Calculations on rhombohedral GaBAsSb (#160) with DFT-LDA yield a volume of 19.8 Å³/atom.

With MACE-MPA-0 (machine-learned potential), we obtain for a neutral Si vacancy (V_Si) (next to 1 C) in trigonal GeSiCSn (#156) (32-atom cell, from the pure elements) a formation energy of 1.90 eV.